Al,Ta co-doped antipolar orthorhombic Pbca Hf0.5Zr0.5O2 with 6.25% Al and 6.25% Ta on the cation sites, clamped to the polar phase's (001) plane at -2% biaxial strain, in its own lowest orientation, one quasi-random Hf14Zr14Al2Ta2O64 cell by r²SCAN+rVV10 -> effective coordination number of Ta 6.6, mean bond length at Ta sites 2.045 Å, effective coordination number of O 3.3, mean bond length at O sites 2.117 Å
Ba,Ta co-doped antipolar orthorhombic Pbca ZrO2 with 6.25% Ba and 12.5% Ta on the cation sites, stress-free, one quasi-random Zr26Ta4Ba2O64 cell by r²SCAN+rVV10 -> effective coordination number of Ta 6.4, mean bond length at Ta sites 2.039 Å, effective coordination number of Zr 6.7, mean bond length at Zr sites 2.151 Å, effective coordination number of Ba 7.0, mean bond length at Ba sites 2.518 Å